Computed values

sodium uranium neptunium nitride Na4U3NpN8 (R-3m) | r²SCAN | U 6d PDOS per atom integrated over occupied states 1.9 | occupied U 6d band center relative to the valence band maximum -3.76 eV | U 5f PDOS per atom integrated over occupied states 2.6 | occupied U 5f band center relative to the valence band maximum -1.96 eV | Np 6d PDOS per atom integrated over occupied states 1.7 | occupied Np 6d band center relative to the valence band maximum -3.55 eV
ordered Ta0.5Nb0.5Mn2 (P-3m1) | r²SCAN | electronic density of states at the Fermi level N(EF) 0.75 per eV per atom
TiMo3 intermetallic (P21/m) | r²SCAN | reflectance at 450 nm 59 % | reflectance at 550 nm 60 % | reflectance at 633 nm 62 % | reflectance at 650 nm 62 %
lanthanum silver magnesium telluride LaAgMgTe3 (P21/m) | r²SCAN+rVV10 shifted to the HSE06 gap | RI (long-wavelength limit) 3.08 | electronic part of the relative permittivity (εel) 9.52 | refractive index n (λ = 589 nm) 3.72 | optical anisotropy Δn in the long-wavelength limit 0.110 | Δn at 589 nm 0.163 | lowest photon energy with direct absorption coefficient α_dir ≥ 1 μm⁻¹ 1.30 eV